Calculated properties

DFT-r2SCAN gives intermetallic Eu2MgZnAl6 [C222, #21] (biaxially strained by +3% in the (100) plane) a net magnetic moment μ of 1.4 μB/atom. HSE06+D3(BJ) gives C46H44N6O2 [P-1, #2] (remark: doubtful: it includes the strain energy of another functional's geometry) a formation energy of 0.0 eV atom⁻¹.